| Compound | Space group | Case | Method | Remark | Result |
|---|---|---|---|---|---|
| (0001) EuCd₂Sb₂ surface | #164 | 22.3 Å thick | r2SCAN meta-GGA | - | surface formation energy 0.40 J m-2 |
| (11-20) Ti₂RhC surface | #166 | 4.4 Å thick | DFT (PBEsol) | - | vacuum work function 3.86 eV |
| FeMn₆Pd | #25 | - | DFT (PBEsol) | - | electronic density of states near the Fermi level (within about 0.4 eV) 1.337 states/eV per atom; degree of spin polarisation around E_F 0.71 %; largest on-site spin moment 1.043 μ_B |
| RhCo2Ni | P4mm | (110) surface, 3.6 Å film | DFT (PBEsol) | - | surface formation energy 2.69 J m-2 |
| CaNi2Ga2 | - | (100) film, about 8 Å thick, with Li for the outermost Ca | DFT (PBEsol) | - | vacuum work function 4.25 eV |
| Mg₂RhNiSb₂ | #15 | substitutional Bi on the Sb site, sublattice concentration 1/8 | MACE-MPA-0 (machine-learned potential) | - | substitutional energy 0.60 eV |
| TaMo₃S₆Se₂ | #187 | substitutional I on the Se site, sublattice concentration 1/8 | optB88-vdW | doubtful: it includes the strain energy of another functional's geometry | substitutional energy 0.35 eV |
| Cd₂HgZn₃Se₆ | #156 | neutral native Zn interstitial, relative to the pure elements, supercell of 36 atoms | DFT-LDA | doubtful: it includes the strain energy of another functional's geometry | energy of formation 1.57 eV |
| (001) GdPd₂Si surface | #62 | 8.3 Å thick | HISS | - | calculated band gap 0.00 eV |
| (001) Ca₄PdIn surface | #15 | 11.2 Å thick | PET-MAD-S 1.6 (machine-learned potential) | - | surface formation energy 0.72 J m-2 |
| RuRh₄Al₅ | #123 | - | optB88-vdW | - | electronic density of states near the Fermi level (within about 0.4 eV) 0.262 states/eV per atom |
| Pd₃AgCu₂ | #164 | - | HSE06 hybrid DFT | doubtful: it includes the strain energy of another functional's geometry | formation energy per atom -0.14 eV per atom |
| ScAuSnS₂Se | #63 | substitutional As on the Se site, sublattice concentration 1/6 | SevenNet-0 (machine-learned potential) | - | substitutional energy 1.33 eV |
| Cd₂Zn₂SeTe₃ | #115 | substitutional Cl on the Te site (next to 2 Cd and 2 Zn), sublattice concentration 1/12 | mBJ | - | calculated maximum gap around the Fermi energy 1.498 eV; calculated E_LUMO − E_HOMO 0.000 eV |
| Mg₂IrZn₂ | #15 | substitutional Au on the Zn site, sublattice concentration 1/12 | DFT-LDA | - | electronic density of states near the Fermi level (within about 0.4 eV) 0.334 states/eV per atom |
| MnFe₂Si | #225 | substitutional Co on the Fe site, sublattice concentration 1/16 | DFT (PBEsol) | - | substitutional energy -0.10 eV |
| Sc₄Sb₃Se | #65 | substitutional Nb on the Sb site (site 1 of 2), sublattice concentration 1/12 | r2SCAN+SOC | - | electronic density of states near the Fermi level (within about 0.4 eV) 0.372 states/eV per atom |
| NaCaClBr2 | Cmcm | (100) surface, 8.2 Å film | SCAN+rVV10 | doubtful: it includes the strain energy of another functional's geometry | surface formation energy 0.47 J m-2 |
| ordered Cd₀.₈₇₅Zn₀.₁₂₅Se | #8 | neutral Se vacancy (site 8 of 8), 32 atoms/cell | HSE06 hybrid DFT | - | average outward displacement of the defect's nearest neighbors -0.266 Å; maximum host-atom displacement 0.724 Å |
| SrMnF₆ | #166 | substitutional Cl on the F site, sublattice concentration 1/24 | r2SCAN meta-GGA | - | a-axis length 7.356 Å; c lattice constant 6.850 Å; average distance from the impurity site to its closest neighbour 2.168 Å; change in cell volume per atom 5.040 % |
| (11-20) CrB₂ surface | #166 | 5.8 Å thick | DFT (PBEsol) | - | average distance from each atom to its closest neighbor 1.811 Å; extent of the slab's atomic coordinates along the surface normal 4.525 Å; min. internuclear distance 1.632 Å |
| PtCdAg3 | Cm | - | WC | - | electronic density of states near the Fermi level (within about 0.4 eV) 0.302 states/eV per atom |
| Cs₃Rb₂CuSb₂ | #166 | neutral Cs vacancy (next to 4 Cs, 3 Cu, 4 Rb and 3 Sb), 32 atoms/cell | Hartree-Fock | doubtful | calculated maximum gap around the Fermi energy 4.543 eV; calculated E_LUMO − E_HOMO 4.543 eV |
| (11-20) CsInVCl₆ surface | #149 | 13.0 Å thick | PBEsol+DMFT | not the ground state | largest persistent d-electron local moment in the paramagnet 2.966 μ_B; largest unscreened (instantaneous) d-shell local moment 3.048 μ_B |